Calculated properties

compound; system; theory; remark; result
aqueous Al-N scission with H3PO4 as the etching species (AlCl2(H2O)-NH2 cluster for AlN); 3 extra explicit H2O, [etchant] = 1 M, incoming ligand coordinates to the metal first; PBE0-D3(BJ)/SMD//B3LYP-D4; "this method missed its lab check; includes the metal's uptake of water; the metal may hold too few waters"; "Gibbs energy of the reactant complex relative to the separated reactants (25 °C) -20.0 kJ/mol; Gibbs energy of the first transition state relative to the separated reactants (Al-O forms, 25 °C) 13.8 kJ/mol; Gibbs energy of the first intermediate relative to the separated reactants (with the bond whole and a new group other than water on the metal, 25 °C) 2.5 kJ/mol; Gibbs energy of the second transition state relative to the separated reactants (3 H transfers, 25 °C) 1.0 kJ/mol; Gibbs energy of the second intermediate relative to the separated reactants (with the bond whole and a new group other than water on the metal, 25 °C) -42.6 kJ/mol; Gibbs energy of the third transition state relative to the separated reactants (Al-N breaks and H transfer, 25 °C) 20.5 kJ/mol"
reaction in water of the H2PO4⁻ anion with the silicon nitride model compound Si(NHSiH3)(NH2)2-NH2 to break the Si–N bond; 3 added explicit waters, c(etchant) = 1 mol/L, along the associative path; ωB97M-V/C-PCM//B3LYP-D4; this method missed its lab check; "Gibbs energy of the reactant complex relative to the separated reactants (25 °C) 27.9 kJ/mol; Gibbs energy of the first transition state relative to the separated reactants (Si-O forms, 25 °C) 40.4 kJ/mol; Gibbs energy of the intermediate relative to the separated reactants (adduct, 25 °C) -4.5 kJ/mol; Gibbs energy of the second transition state relative to the separated reactants (Si-N breaks, 25 °C) -8.0 kJ/mol; Gibbs energy of the product complex relative to the separated reactants (25 °C) -35.7 kJ/mol"
W–O bond scission in WO2(OH)-OWO2OH, a molecular model of WO3, via acidic hydrolysis with H3O⁺ in water; 2 additional explicit water molecules, 1 M etchant, hydrolysis; LC-ωPBE-D3(BJ)/SMD//B3LYP-D4; "this method missed its lab check; includes the metal's uptake of water; the metal may hold too few waters; forms with a further bridge, which can be much lower, were left out"; "Gibbs energy of the reactant complex relative to the separated reactants (25 °C) -9.1 kJ/mol; Gibbs energy of the product complex relative to the separated reactants (25 °C) 17.9 kJ/mol"
attack of two HF molecules in water that cleaves the Si–O bond of Si(OSiH3)3-OSiH3 (a molecular model of SiO2); reactants plus 3 explicit H2O, preformed etchant complex conc. 1 M, associative mechanism; LC-ωPBE-D3(BJ)/SMD//B3LYP-D4; this method missed its lab check; "Gibbs energy of the reactant complex relative to the separated reactants (25 °C) 36.1 kJ/mol; Gibbs energy of the first transition state relative to the separated reactants (Si-F forms and H transfer, 25 °C) 71.2 kJ/mol; Gibbs energy of the first intermediate relative to the separated reactants (adduct, 25 °C) 65.8 kJ/mol; Gibbs energy of the second intermediate relative to the separated reactants (adduct, 25 °C) 55.6 kJ/mol; Gibbs energy of the third intermediate relative to the separated reactants (adduct, 25 °C) 57.9 kJ/mol; Gibbs energy of the third transition state relative to the separated reactants (Si-O breaks, 25 °C) 60.6 kJ/mol"
aqueous cleavage of the Si-C bond of SiF3-CH=CH2 (a cluster model of a low-k film, as made or after a plasma) by water; pure water, 3 explicit water molecules added, via the associative pathway; LC-ωPBE-D3(BJ)/SMD//B3LYP-D4; this method missed its lab check; "Gibbs energy of the reactant complex relative to the separated reactants (25 °C) 31.1 kJ/mol; Gibbs energy of the first transition state relative to the separated reactants (Si-O forms, 25 °C) 34.2 kJ/mol; Gibbs energy of the first intermediate relative to the separated reactants (adduct, 25 °C) 19.2 kJ/mol; Gibbs energy of the second transition state relative to the separated reactants (H transfer, 25 °C) 18.2 kJ/mol; Gibbs energy of the second intermediate relative to the separated reactants (adduct, 25 °C) 19.0 kJ/mol; Gibbs energy of the third transition state relative to the separated reactants (Si-O forms, Si-C breaks and 2 H transfers, 25 °C) 114.8 kJ/mol"
the aqueous oxidation of the Si-Ge bond of Si(OH)-Ge at a corner of a ten-atom cage cut from silicon and capped with H, as on a (111) face, with Si elsewhere (a cluster model of SiGe) by HO2⁻; 3 further explicit waters, etchant at 1 mol/L, multistep oxidation; PBE0-D3(BJ)/SMD//B3LYP-D4; this method missed its lab check; "Gibbs energy of the reactant complex relative to the separated reactants (25 °C) -22.3 kJ/mol; Gibbs energy of the first transition state relative to the separated reactants (Si-O forms, 25 °C) 27.7 kJ/mol; Gibbs energy of the intermediate relative to the separated reactants (adduct, 25 °C) -0.2 kJ/mol; Gibbs energy of the second transition state relative to the separated reactants (Ge-O forms, Si-Ge breaks and O-O breaks, 25 °C) 12.2 kJ/mol; Gibbs energy of the product complex relative to the separated reactants (25 °C) -414.1 kJ/mol"
aqueous VO(OH)2-OVO(OH)2 + F⁻ reaction (V–O cleavage, V2O5 cluster model); 3 extra explicit H2O, [etchant] = 1 M, incoming ligand coordinates to the metal first; ωB97M-V/SMD//B3LYP-D4; "this method missed its lab check; a structure keeps a stray imaginary mode; includes the metal's uptake of water; the metal may hold too few waters; forms with a further bridge, which can be much lower, were left out"; Gibbs energy of the reactant complex relative to the separated reactants (25 °C) 1.5 kJ/mol
aqueous Hf-O scission with H3PO4 as the etching species (HfF3-OHf(OH)3 cluster for HfO2); 3 extra explicit H2O, [etchant] = 1 M, incoming ligand coordinates to the metal first; PBE0-D3(BJ)/SMD//B3LYP-D4; "this method missed its lab check; includes the metal's uptake of water; the metal may hold too few waters; forms with a further bridge, which can be much lower, were left out"; "Gibbs energy of the reactant complex relative to the separated reactants (25 °C) -92.9 kJ/mol; Gibbs energy of the first intermediate relative to the separated reactants (with the bond whole and a new group other than water on the metal, 25 °C) -129.4 kJ/mol; Gibbs energy of the second transition state relative to the separated reactants (H transfer, 25 °C) -115.3 kJ/mol; Gibbs energy of the second intermediate relative to the separated reactants (with the bond whole and a new group other than water on the metal, 25 °C) -137.9 kJ/mol; Gibbs energy of the third transition state relative to the separated reactants (Hf-O breaks, 25 °C) -93.9 kJ/mol; Gibbs energy of the product complex relative to the separated reactants (25 °C) -109.9 kJ/mol"
aqueous SiH2(GeH3)-GeH3 + F⁻ reaction (Si–Ge cleavage, SiGe cluster model); no explicit water beyond the model, etchant concentration 1 mol·L⁻¹, associative mechanism; PBE0-D3(BJ)/SMD//B3LYP-D4; "this method missed its lab check; with so few waters the separated reactants lie too high, so the etchant seems too reactive"; "Gibbs energy of the reactant complex relative to the separated reactants (25 °C) 16.7 kJ/mol; Gibbs energy of the intermediate relative to the separated reactants (adduct, 25 °C) -31.8 kJ/mol; Gibbs energy of the product complex relative to the separated reactants (25 °C) -6.1 kJ/mol"
HF/H3O⁺ attack on the Si-N bond of SiF2-NH in the cyclic Si3N4 model cluster SiF2NH(SiH2NH) in aqueous solution; reactants plus 3 explicit H2O, preformed etchant complex conc. 1 M, associative mechanism; ωB97M-V/C-PCM//B3LYP-D4; this method missed its lab check; "Gibbs energy of the reactant complex relative to the separated reactants (25 °C) 20.1 kJ/mol; Gibbs energy of the first intermediate relative to the separated reactants (adduct, 25 °C) -80.1 kJ/mol; Gibbs energy of the second intermediate relative to the separated reactants (adduct, 25 °C) -78.1 kJ/mol; Gibbs energy of the product complex relative to the separated reactants (25 °C) -141.9 kJ/mol"
aqueous cleavage of the Si-Si bond of SiH(OSiH3)2-SiH3 (a cluster model of silicon's native oxide) by water (helped by NH3); 3 added explicit waters, c(etchant) = 1 mol/L, along the associative path; ωB97M-V/C-PCM//B3LYP-D4; this method missed its lab check; "Gibbs energy of the reactant complex relative to the separated reactants (25 °C) 40.8 kJ/mol; Gibbs energy of the first transition state relative to the separated reactants (Si-O forms and H transfer, 25 °C) 56.6 kJ/mol; Gibbs energy of the first intermediate relative to the separated reactants (adduct, 25 °C) 35.1 kJ/mol; Gibbs energy of the second transition state relative to the separated reactants (Si-Si breaks, 25 °C) 55.0 kJ/mol; Gibbs energy of the second intermediate relative to the separated reactants (with the bond broken and a new group on the center, 25 °C) 23.7 kJ/mol; Gibbs energy of the product complex relative to the separated reactants (25 °C) -94.9 kJ/mol"
aqueous Si-Si bond oxidation reaction SiF3-SiH2SiH3 + H2O2 (cluster model of silicon); 3 additional explicit water molecules, 1 M etchant, stepwise oxidation; DLPNO-CCSD(T)/CBS//B3LYP-D4 plus ωB97M-V/SMD solvation; this method missed its lab check; "Gibbs energy of the reactant complex relative to the separated reactants (25 °C) 33.1 kJ/mol; Gibbs energy of the first transition state relative to the separated reactants (Si-O forms, 25 °C) 39.8 kJ/mol; Gibbs energy of the first intermediate relative to the separated reactants (adduct, 25 °C) 37.0 kJ/mol; Gibbs energy of the second intermediate relative to the separated reactants (adduct, 25 °C) 41.7 kJ/mol; Gibbs energy of the third transition state relative to the separated reactants (Si-O forms, Si-Si breaks, O-O breaks and H transfer, 25 °C) 61.0 kJ/mol; Gibbs energy of the product complex relative to the separated reactants (25 °C) -506.1 kJ/mol"